Simulation summary

hybrid DFT (HSE06) gives Sr3YbLu8O16 in Pm a net magnetic moment μ of 0.00 μB/atom.

r2SCAN+rVV10 predicts that Na2Sr(OH)2S·6H2O in P4mm has a net magnetic moment μ of 0.00 μB/atom.

r2SCAN+rVV10 predicts that Ag2Tl2SiS4 in C2/c has a net magnetic moment μ of 0.00 μB/atom.

DFT (r2SCAN) gives MoReB4 in P-6m2 a net magnetic moment μ of 0.00 μB/atom.

PBE+U predicts that LiMgVF7 in C2 (remark: the magnetic order is undecided) has a net magnetic moment μ of 0.10 μB/atom.

DFT (r2SCAN) predicts that SnCuPd in P4/nmm has a net magnetic moment μ of 0.00 μB/atom.

DFT (PBE) predicts that WMn2O6 in P-31c has a net magnetic moment μ of 0.22 μB/atom.

r2SCAN+rVV10 gives MgH2F4 in P4/nbm a net magnetic moment μ of 0.00 μB/atom.

DFT (r2SCAN) predicts that CrRh2Ge in I4/mmm has a net magnetic moment μ of 0.00 μB/atom.

r2SCAN+U predicts that TiPdNaCl7 in C2/m has a net magnetic moment μ of 0.00 μB/atom.

DFT (PBE) gives mercury(II) sulfide in Pa-3 a net magnetic moment μ of 0.00 μB/atom.

r2SCAN+rVV10 gives BaFe2Ge2 in I4/mmm a net magnetic moment μ of 0.00 μB/atom.